Calculations on the metal atom (of those within 4 Å) whose 1s level changes most at an O vacancy (charge +2) in a-Ga-Zn-O (cation ratio Ga:Zn = 5:1) with LAK ΔSCF on r2SCAN geometries (remark: not checked against measurements; a learned potential made the glass; some sites include a lasting rearrangement of the glass) yield a Ga 2p ΔBE spread (1σ over the 28 selected sites that are Ga) of 0.31 eV.
Calculations on the nearest metal to an H on metal at an O vacancy holding one H (charge -1; with two electrons trapped on metals) in amorphous oxide with a metal composition of In:Ga:Zn = 3:1:2 with LAK ΔSCF on r2SCAN geometries (remark: not checked against measurements; a learned potential made the glass; most sites may ionize in a larger cell; most sites are probably less stable than at charge +1) yield a Ga 2p ΔBE spread (1σ over the 4 selected sites that are Ga) of 0.34 eV and a Zn 2p ΔBE spread (1σ over the 9 selected sites that are Zn) of 0.29 eV.
With r2SCAN ΔSCF, we obtain for the nearest metal to an H on metal at an O vacancy holding two H (charge +2) in a-Ga-Zn-O (cation ratio Ga:Zn = 1:2) (remark: not checked against measurements; a learned potential made the glass) a Ga 2p ΔBE spread (1σ over the 4 selected sites that are Ga) of 0.45 eV.
Calculations on the nearest metal to an H on metal at interstitial H (charge -1) in a-In-Ga-O (cation ratio In:Ga = 2:1) with LAK ΔSCF on r2SCAN geometries (remark: not checked against measurements; a learned potential made the glass; some sites aren't minima in HSE06; some sites include a lasting rearrangement of the glass; most sites probably have a lower form) yield a Ga 2p ΔBE spread (1σ over the 11 selected sites that are Ga) of 0.23 eV.